Simulation summary

Within PBEsol, a neutral Ti-on-As antisite in Ti4As3 in I-43d (28-atom cell, As-rich) is found to have an E_form of 5.11 eV.
Within HSE06, the (100) CdHg2S3 surface in Imm2 (slab thickness = 6.2 Å) is found to have an electron affinity of 4.20 eV.